Computed values

crystal; space group; case; method; remark; result; experimental value
trigonal Ge3 Pb1; P3m1, trigonal; -; LDA; without LO-TO splitting; top zone-centre optical mode 253 cm-1; -
BaCaMgTeO6; F-43m; on the lattice of BaSrMgTeO6; r2SCAN; -; hole eff. mass (directional harmonic avg.) 1.211 m_e; -
MgTi2S2Se2; C2/m; -; PBEsol; -; average Mg-site bond length (6 nearest neighbors) 2.594 Å; -
B2 cesium chloride; -; (110) biaxial strain, ε = +0.75%; PBE; -; calculated E_g^dir 4.950 eV; unstrained CsCl (Pm-3m): band gap 8.3 eV
NaLiMnF4; P4122; -; r2SCAN; -; magnetization M 0.0 μ_B/atom; -
hexagonal Cl1 Ga2 N1; P6̄m2, hexagonal; pressurized to 8 GPa; rev-vdW-DF2; -; average volume per atom 17 A^3/atom; -
rhombohedral Bi1 Ga5 Sb4; R3m, rhombohedral; -; PBE; -; heat of formation -0.1 eV atom⁻¹; -
K2ClBr; R-3m; -2% biaxial strain in the (0001) plane; MACE-MPA-0+D3(BJ) (machine-learned potential); -; lowest zone-centre optic mode frequency (negative when imaginary) 85.55 cm-1; -
Mo1 S1 Se1; -; nanosheet, both in-plane lattice constants changed by +4.8%; Stillinger-Weber (force field); without LO-TO splitting; top zone-centre optical mode 484 cm-1; -
orthorhombic Al1 As1 Ga2 P2; Imm2, orthorhombic; -; PET-MAD-S 1.6 (machine-learned potential); -; average volume per atom 21 A^3/atom; -
tetragonal Hf1 Nb1 O8 Si2; P4̄m2, tetragonal; -; MACE-MPA-0 (machine-learned potential); -; average volume per atom 10 A^3/atom; -
hexagonal Al6 Au4 Rb1; P6̄m2, hexagonal; -; PBEsol; -; heat of formation -0.4 eV atom⁻¹; -